First-principles data

| Formula | Space group | Method | Remark | Magnetic moment [μ_B/atom] |
|---|---|---|---|---|
| strontium gold antimonide (SrAuSb) | I4$_{1}$md | r2SCAN+rVV10 | - | 0.0 |
| Au$_{3}$B$_{7}$O$_{13}$Cl | F-43c | r²SCAN | - | 0.0 |
| MnGaSi | P4/mmm | r²SCAN | - | 0.7 |
| cubic Cs$_{2}$CuSbCl$_{6}$ | - | HSEsol | - | 0.0 |
| Ni2Ir2S5 | I-4 | r2SCAN+rVV10 | the magnetic order is undecided | 0.0 |
| bismuth cobalt oxide (BiCoO$_{3}$) | Cc | r2SCAN+U | - | 0.0 |
| indium gallium nitride (InGa$_{3}$N$_{4}$) | Pmc2$_{1}$ | r2SCANh | - | 0.0 |
| Ba$_{2}$Bi$_{2}$OSe$_{4}$ | P2$_{1}$/m | r2SCAN+rVV10 | - | 0.0 |